r2SCAN + spin-orbit coupling predicts that hole transport in strontium orthoborate (Sr₃(BO₃)₂) (R3̄c) has a S (900 K, doping 1e+18 cm⁻³) of 804 μV K⁻¹, a S (900 K, doping 1e+19 cm⁻³) of 606 μV K⁻¹, a S (900 K, doping 1e+20 cm⁻³) of 408 μV K⁻¹ and a S (900 K, doping 1e+21 cm⁻³) of 209 μV K⁻¹.
r2SCAN + spin-orbit coupling predicts that hole transport in NbCuO₃ (P2₁/c) (remark: The undoped crystal's own electrons and holes change the coefficient by 10 μV/K or more up to 10¹⁸ per cm³ at 600 K and up to 10²⁰ at 900 K, and the second set's often at heavier doping and lower temperature too. Those values, of which some even have their sign reversed, hang on the gap, and on giving electrons and holes the same relaxation time. r2SCAN usually makes a gap too narrow. HSE06 gives these bands a gap of 1.80 eV) has a S (900 K, doping 1e+18 cm⁻³) of -410 μV K⁻¹, a S (900 K, doping 1e+19 cm⁻³) of -126 μV K⁻¹, a S (900 K, doping 1e+20 cm⁻³) of 412 μV K⁻¹ and a S (900 K, doping 1e+21 cm⁻³) of 242 μV K⁻¹.
HSE06 + spin-orbit coupling predicts that electrons in BaAu2P4 (Fddd) has a S (900 K, doping 1e+18 cm⁻³) of 22 μV K⁻¹, a S (900 K, doping 1e+19 cm⁻³) of -429 μV K⁻¹, a S (900 K, doping 1e+20 cm⁻³) of -294 μV K⁻¹ and a S (900 K, doping 1e+21 cm⁻³) of -124 μV K⁻¹.
HSE06 + spin-orbit coupling gives hole transport in GaRh₂Ta₂Sb (I4̄2d) a S (900 K, doping 1e+18 cm⁻³) of 748 μV K⁻¹, a S (900 K, doping 1e+19 cm⁻³) of 579 μV K⁻¹, a S (900 K, doping 1e+20 cm⁻³) of 385 μV K⁻¹ and a S (900 K, doping 1e+21 cm⁻³) of 215 μV K⁻¹.
HSE06 + spin-orbit coupling gives electrons in Ag2SiO3 (P212121) a S (900 K, doping 1e+18 cm⁻³) of -544 μV K⁻¹, a S (900 K, doping 1e+19 cm⁻³) of -347 μV K⁻¹ and a S (900 K, doping 1e+20 cm⁻³) of -164 μV K⁻¹.
HSE06 + spin-orbit coupling predicts that free carriers (electrons) in NbBi₃O₇ (P1̄) has a S (900 K, doping 1e+18 cm⁻³) of -752 μV K⁻¹, a S (900 K, doping 1e+19 cm⁻³) of -554 μV K⁻¹, a S (900 K, doping 1e+20 cm⁻³) of -355 μV K⁻¹ and a S (900 K, doping 1e+21 cm⁻³) of -153 μV K⁻¹.
HSE06 + spin-orbit coupling gives free carriers (electrons) in barium calcium niobate (Ba₃CaNb₂O₉) (P3̄m1) a S (900 K, doping 1e+18 cm⁻³) of -763 μV K⁻¹, a S (900 K, doping 1e+19 cm⁻³) of -565 μV K⁻¹, a S (900 K, doping 1e+20 cm⁻³) of -368 μV K⁻¹ and a S (900 K, doping 1e+21 cm⁻³) of -180 μV K⁻¹.
HSE06 + spin-orbit coupling predicts that holes in BaAu2SnSeS3 (P1) has a S (900 K, doping 1e+18 cm⁻³) of 570 μV K⁻¹, a S (900 K, doping 1e+19 cm⁻³) of 373 μV K⁻¹, a S (900 K, doping 1e+20 cm⁻³) of 184 μV K⁻¹ and a S (900 K, doping 1e+21 cm⁻³) of 52 μV K⁻¹.
HSE06 + spin-orbit coupling predicts that hole transport in Mg₄Se₃S (R3m) has a S (900 K, doping 1e+18 cm⁻³) of 722 μV K⁻¹, a S (900 K, doping 1e+19 cm⁻³) of 524 μV K⁻¹, a S (900 K, doping 1e+20 cm⁻³) of 333 μV K⁻¹ and a S (900 K, doping 1e+21 cm⁻³) of 175 μV K⁻¹.
r2SCAN + spin-orbit coupling predicts that holes in NaReO4 (I41/a) has a S (900 K, doping 1e+18 cm⁻³) of 886 μV K⁻¹, a S (900 K, doping 1e+19 cm⁻³) of 688 μV K⁻¹, a S (900 K, doping 1e+20 cm⁻³) of 490 μV K⁻¹ and a S (900 K, doping 1e+21 cm⁻³) of 295 μV K⁻¹.
HSE06 + spin-orbit coupling gives hole transport in AgGe₂As₃ (Cc) a S (900 K, doping 1e+18 cm⁻³) of -3 μV K⁻¹, a S (900 K, doping 1e+19 cm⁻³) of 8 μV K⁻¹, a S (900 K, doping 1e+20 cm⁻³) of 77 μV K⁻¹ and a S (900 K, doping 1e+21 cm⁻³) of 54 μV K⁻¹.
HSE06 + spin-orbit coupling predicts that hole transport in lead hydroxide chloride (Pb(OH)Cl) (C2/m) has a S (900 K, doping 1e+18 cm⁻³) of 707 μV K⁻¹, a S (900 K, doping 1e+19 cm⁻³) of 509 μV K⁻¹, a S (900 K, doping 1e+20 cm⁻³) of 312 μV K⁻¹ and a S (900 K, doping 1e+21 cm⁻³) of 128 μV K⁻¹.
r2SCAN + spin-orbit coupling gives free carriers (electrons) in diselenium pentoxide (Se₂O₅) (P2₁/c) a S (900 K, doping 1e+18 cm⁻³) of -781 μV K⁻¹, a S (900 K, doping 1e+19 cm⁻³) of -582 μV K⁻¹, a S (900 K, doping 1e+20 cm⁻³) of -384 μV K⁻¹ and a S (900 K, doping 1e+21 cm⁻³) of -188 μV K⁻¹.
r2SCAN + spin-orbit coupling predicts that hole transport in SnGaAgTe₄ (I4̄) (remark: The undoped crystal's own electrons and holes change the coefficient by 10 μV/K or more up to 10¹⁹ per cm³ at 900 K, and the second set's often at heavier doping and lower temperature too. Those values hang on the gap, and on giving electrons and holes the same relaxation time. r2SCAN usually makes a gap too narrow. HSE06 gives these bands a gap of 0.96 eV) has a S (900 K, doping 1e+18 cm⁻³) of 184 μV K⁻¹, a S (900 K, doping 1e+19 cm⁻³) of 395 μV K⁻¹, a S (900 K, doping 1e+20 cm⁻³) of 242 μV K⁻¹ and a S (900 K, doping 1e+21 cm⁻³) of 111 μV K⁻¹.
HSE06 + spin-orbit coupling predicts that hole transport in cubic perovskite strontium zirconium oxide has a S (900 K, doping 1e+18 cm⁻³) of 845 μV K⁻¹, a S (900 K, doping 1e+19 cm⁻³) of 647 μV K⁻¹, a S (900 K, doping 1e+20 cm⁻³) of 449 μV K⁻¹ and a S (900 K, doping 1e+21 cm⁻³) of 252 μV K⁻¹.
r2SCAN + spin-orbit coupling predicts that electrons in rock-salt ScSb (Fm-3m) (remark: The undoped crystal's own electrons and holes change the coefficient by 10 μV/K or more up to 10²¹ per cm³ at 300 K, up to 10²¹ at 600 K and up to 10²¹ at 900 K, and the second set's often at heavier doping and lower temperature too. Those values hang on the overlap, and on giving electrons and holes the same relaxation time. r2SCAN can close a real gap. HSE06 gives these bands no gap) has a S (900 K, doping 1e+18 cm⁻³) of -14 μV K⁻¹, a S (900 K, doping 1e+19 cm⁻³) of -14 μV K⁻¹, a S (900 K, doping 1e+20 cm⁻³) of -14 μV K⁻¹ and a S (900 K, doping 1e+21 cm⁻³) of -20 μV K⁻¹.
HSE06 + spin-orbit coupling predicts that electrons in Na2BO2(OH) (Pnma) has a S (900 K, doping 1e+18 cm⁻³) of -554 μV K⁻¹, a S (900 K, doping 1e+19 cm⁻³) of -357 μV K⁻¹ and a S (900 K, doping 1e+20 cm⁻³) of -172 μV K⁻¹.
r2SCAN + spin-orbit coupling predicts that holes in SnTa2O6 (C2/c) has a S (900 K, doping 1e+18 cm⁻³) of 693 μV K⁻¹, a S (900 K, doping 1e+19 cm⁻³) of 495 μV K⁻¹, a S (900 K, doping 1e+20 cm⁻³) of 298 μV K⁻¹ and a S (900 K, doping 1e+21 cm⁻³) of 113 μV K⁻¹.
r2SCAN + spin-orbit coupling gives hole transport in TiLaGe₃ (P6₃/mmc) (remark: The undoped crystal's own electrons and holes change the coefficient by 10 μV/K or more up to 10²¹ per cm³ at 300 K, up to 10²¹ at 600 K and up to 10²¹ at 900 K, and the second set's often at heavier doping and lower temperature too. Those values, of which some even have their sign reversed, hang on the overlap, and on giving electrons and holes the same relaxation time. HSE06 gives these bands no gap) a S (900 K, doping 1e+18 cm⁻³) of -14 μV K⁻¹, a S (900 K, doping 1e+19 cm⁻³) of -13 μV K⁻¹, a S (900 K, doping 1e+20 cm⁻³) of -13 μV K⁻¹ and a S (900 K, doping 1e+21 cm⁻³) of -7 μV K⁻¹.
r2SCAN + spin-orbit coupling gives free carriers (electrons) in rhombohedral barium titanium oxide a S (900 K, doping 1e+18 cm⁻³) of -823 μV K⁻¹, a S (900 K, doping 1e+19 cm⁻³) of -625 μV K⁻¹, a S (900 K, doping 1e+20 cm⁻³) of -427 μV K⁻¹ and a S (900 K, doping 1e+21 cm⁻³) of -234 μV K⁻¹.
HSE06 + spin-orbit coupling predicts that hole transport in V₂ZnNa₂O₇ (P4̄2₁m) has a S (900 K, doping 1e+18 cm⁻³) of 800 μV K⁻¹, a S (900 K, doping 1e+19 cm⁻³) of 602 μV K⁻¹, a S (900 K, doping 1e+20 cm⁻³) of 403 μV K⁻¹ and a S (900 K, doping 1e+21 cm⁻³) of 208 μV K⁻¹.
r2SCAN + spin-orbit coupling predicts that hole transport in rubidium calcium hydride (RbCaH₃) (Pm3̄m) has a S (900 K, doping 1e+18 cm⁻³) of 887 μV K⁻¹, a S (900 K, doping 1e+19 cm⁻³) of 689 μV K⁻¹, a S (900 K, doping 1e+20 cm⁻³) of 490 μV K⁻¹ and a S (900 K, doping 1e+21 cm⁻³) of 293 μV K⁻¹.
r2SCAN + spin-orbit coupling predicts that free carriers (electrons) in Ti₄Ag₂O₉ (C2/m) has a S (900 K, doping 1e+18 cm⁻³) of -730 μV K⁻¹, a S (900 K, doping 1e+19 cm⁻³) of -532 μV K⁻¹, a S (900 K, doping 1e+20 cm⁻³) of -333 μV K⁻¹ and a S (900 K, doping 1e+21 cm⁻³) of -137 μV K⁻¹.
r2SCAN + spin-orbit coupling gives free carriers (electrons) in HfInCuS₄ (Imma) (remark: The undoped crystal's own electrons and holes change the coefficient by 10 μV/K or more up to 10¹⁸ per cm³ at 600 K and up to 10¹⁹ at 900 K, and the second set's often at heavier doping and lower temperature too. Those values hang on the gap, and on giving electrons and holes the same relaxation time. r2SCAN usually makes a gap too narrow. HSE06 gives these bands a gap of 1.29 eV) a S (900 K, doping 1e+18 cm⁻³) of -191 μV K⁻¹, a S (900 K, doping 1e+19 cm⁻³) of -290 μV K⁻¹, a S (900 K, doping 1e+20 cm⁻³) of -179 μV K⁻¹ and a S (900 K, doping 1e+21 cm⁻³) of -80 μV K⁻¹.